Simulation summary

rhombohedral ordered Cd₀.₂Zn₀.₈S₀.₈Se₀.₂ in R3m, rhombohedral; r2SCAN; electron effective mass m*: 0.17 m_0
trigonal ordered W₀.₇₅Mo₀.₂₅Se₀.₅Te₁.₅ in P3m1, trigonal; r2SCANh; calculated direct band gap: 0.632 eV
tetragonal LaAgMgGa₄ in P4/mmm, tetragonal; r2SCAN; ρ: 6.134 g cm⁻³; average nearest-neighbor distance ⟨dNN⟩: 2.816 angstrom; lattice constant a: 4.630 angstrom; c: 6.946 angstrom; avg. NN distance at the Ga site (11 neighbors): 3.066 angstrom
rhombohedral HgBe₃S₃Se in R3m, rhombohedral; r2SCAN; minimum optical phonon frequency ω_min at the Γ point (imaginary modes negative): 35.79 cm-1; average high-frequency dielectric constant: 5.934; long-wavelength index of refraction (isotropic average): 2.436
rhombohedral AuGaO₂ in R3̄m, rhombohedral; r2SCAN; volume per atom: 12 Å^3/atom
tetragonal ScNiRhSi₂ in I4̄m2, tetragonal; AM05; average DOS within approximately ±0.2 eV of the Fermi level: 0.597 states/eV per atom
Nb4Cu3 in P6/mmm; PET-MAD-S 1.6 (machine-learned potential); GH: 66.95 GPa; aggregate Young's modulus Y (VRH): 177.6 GPa; c11: 261.4 GPa; c12: 131.0 GPa; c13: 107.7 GPa; c33: 315.7 GPa
hexagonal ordered Mg₂CuSn₀.₅Ge₀.₅ in P6̄m2, hexagonal; PET-MAD-S 1.6 (machine-learned potential) (remark: without LO-TO splitting); highest phonon wavenumber at q = 0 (without LO–TO splitting): 292 cm-1
tetragonal La₂Hf₂O₅Se₂ in I4/mmm, tetragonal; MACE-MPA-0 (machine-learned potential); GH: 49.27 GPa; aggregate Young's modulus Y (VRH): 126.7 GPa; c11: 197.1 GPa; c12: 72.31 GPa; c13: 60.67 GPa; c33: 128.4 GPa
trigonal Sb₅AsP₆ in P31m, trigonal; HSE06+D3(BJ); volume per atom: 24 Å^3/atom
cubic WMnFeAl in F4̄3m, cubic, (001) plane strained biaxially by +1%; SevenNet-0 (machine-learned potential) (remark: without LO-TO splitting); highest phonon wavenumber at q = 0 (without LO–TO splitting): 338 cm-1
monoclinic SnBrI₃ in P2₁, monoclinic, under 3 GPa pressure; PET-OMAD-S+D3(BJ) (machine-learned potential); minimum optical phonon frequency ω_min at the Γ point (imaginary modes negative): 17.59 cm-1
monoclinic Lu₂Hf₂O₇ in C2/m, monoclinic; HSE06; minimum optical phonon frequency ω_min at the Γ point (imaginary modes negative): 66.83 cm-1
monoclinic ordered MgSb₀.₅As₁.₅ in C2, monoclinic; PBEsol; electron effective mass m*: 0.21 m_0
orthorhombic NaBiTi₂O₆ in Pmm2, orthorhombic; TASK (remark: doubtful); reciprocal of the direction-averaged inverse hole effective mass: 1.425 m_0
Hf10PbSi in C2/m; r2SCAN; ρ: 13.06 g cm⁻³; average nearest-neighbor distance ⟨dNN⟩: 2.997 angstrom; lattice constant a: 8.695 angstrom; unit-cell parameter b: 8.403 angstrom; c: 7.359 angstrom; lattice parameter β (conventional cell): 107.2 degrees